Simulation summary

cubic KMnCl3, (111) in-plane biaxial strain of -3%, no out-of-plane cell relaxation by MACE-MPA-0 (machine-learned potential) -> energy relative to the unstrained cell 13.14 meV/atom, mean in-plane stress, positive in tension -2.851 GPa
Fe4Co3PdB4 (Amm2), [100]–[010] shear strain: +1.8% by PET-OMat-S (machine-learned potential) -> energy relative to the unstrained cell 0.938 meV/atom, shear stress 1.796 GPa